DFT results

| compound | space group | case | theory | result |
|---|---|---|---|---|
| cobalt | No. 194 | constant hydrostatic P = −2 GPa, tension ∥ [0001], other σij relaxed, σ and ε referenced to the state under P alone | PBEsol | strain enthalpy (at 1% tensile strain) 1.3 meV/atom; strain enthalpy (at 2.5% tensile strain) 7.7 meV/atom; strain enthalpy (at 5% tensile strain) 29.1 meV/atom; strain enthalpy (at 7.5% tensile strain) 61.3 meV/atom; strain enthalpy (at 10% tensile strain) 102.2 meV/atom |
| TaAl3 | I4/mmm | D022 structure, under a constant hydrostatic pressure of 8 GPa, in tension along [001], other stresses relaxed, stress and strain counted from the hydrostatic state | r2SCAN | strain enthalpy (at 1% tensile strain) 1.5 meV/atom; strain enthalpy (at 2.5% tensile strain) 9.1 meV/atom; strain enthalpy (at 5% tensile strain) 35.2 meV/atom; strain enthalpy (at 7.5% tensile strain) 76.5 meV/atom; strain enthalpy (at 10% tensile strain) 131.0 meV/atom; strain enthalpy (at 12.5% tensile strain) 196.6 meV/atom |
| zinc oxide | No. 186 | hexagonal wurtzite, hydrostatic pressure held at 8 GPa, stretched along [0001], other stresses kept at their hydrostatic values, stress and strain zeroed after pressurization | r2SCAN | strain enthalpy (at 1% tensile strain) 0.5 meV/atom; strain enthalpy (at 2.5% tensile strain) 3.0 meV/atom; strain enthalpy (at 5% tensile strain) 12.7 meV/atom; strain enthalpy (at 7.5% tensile strain) 30.1 meV/atom; strain enthalpy (at 10% tensile strain) 55.8 meV/atom; strain enthalpy (at 12.5% tensile strain) 90.3 meV/atom |
| indium arsenide | No. 216 | [100] tensile test at a constant confining pressure of 8 GPa, other stresses relaxed, stress and strain measured from the hydrostatically compressed state | r2SCAN | strain enthalpy (at 15% tensile strain) 104.1 meV/atom; strain enthalpy (at 17.5% tensile strain) 144.4 meV/atom |